Calculated properties

reaction Mo((CH3)3CN)2(N(CH3)2)2* → Mo(CH3C(CH2)(CH3)N)((CH3)3CN)(N(CH3)2)2* + H* on Si-terminated tetragonal MoSi2(112) precovered with 2.4 N(CH3)2 per nm², lateral cell area: 1.65 nm²
functional: rev-vdW-DF2
remark: this method missed its lab check on clean surfaces' barriers; the layer rearranges into a higher form than its reference, and a lower one may exist; the clean surface was searched harder than the layer; it binds differently on the clean surface
transition-state destabilization relative to the clean surface, both energies referenced to the gas (positive = less stable): 0.78 eV

clean anatase TiO2(101), F atom (bonded to B; one of 2 alike) of intact adsorbed BF3, surface coverage 0.86 nm⁻²
functional: r2SCAN ΔSCF on r2SCAN+rVV10 geometries
remark: not checked against measurements
F 1s binding energy shift relative to F bonded to B in gas-phase BF3: -3.87 eV
F 1s BE shift, initial-state part (reference: F bonded to B in gas-phase BF3): -2.13 eV
final-state contribution to the F 1s core-level shift relative to F bonded to B in gas-phase BF3: -1.74 eV

Ge, interstitial vanadium atom, at the measured lattice, charge +1, spin 2, about Td symmetry, nucleus: V with 10 Ge at 2.57 to 2.87 Å, part of the defect and with the most spin
functional: PBEsol on HSE06 geometries
remark: not checked against measurements; not a gapped ground state in this method
vanadium-51 quadrupolar coupling C_Q: 0.00 MHz

polar orthorhombic (Pca21) ZrO2 with Al on 6.25% of the cation sites and Cl on 3.12% of the anion sites, stress-free, one quasi-random Zr30Al2O62Cl2 cell, single domain, axis 1 the long one and 3 along the polarization as counted from fluorite
functional: r2SCAN+rVV10
remark: not checked against measurements
elastic stiffness coefficient c44 (Voigt notation): 81 GPa
elastic stiffness coefficient c55 (Voigt notation): 61 GPa
elastic stiffness coefficient c66 (Voigt notation): 101 GPa